Simulation summary

Within PET-OMat-S (machine-learned potential), Ni4Hg3Sn3 (space group P2/m) (-1.5% biaxial strain in the (001) plane) is found to have an average volume per atom of 18.1 Å³/atom. Within LAK, trigonal ordered Sn0.25Ge0.625Si0.125 (space group P3m1) (+0.75% uniaxial strain along [0001]) is found to have an average volume per atom of 27.0 Å³/atom.